Computed values

Within r2SCAN+rVV10, ZnEt2 adsorbed on bare cubic TaN(100), distorted (coverage 0.65 per nm², intact) (remark: the thin slab distorts; the surface is metastable, as it has a lower form) is found to have a shortest interfacial C-Ta bond, adsorbate C to substrate Ta of 2.81 Å, a shortest interfacial Zn-Ta bond, adsorbate Zn to substrate Ta of 2.80 Å, a shortest interfacial Zn-N bond, adsorbate Zn to substrate N of 2.08 Å, a largest-magnitude change in Zn-C bond length on adsorption (signed) of 0.056 Å and a largest-magnitude change in C-H bond length on adsorption (signed) of 0.012 Å.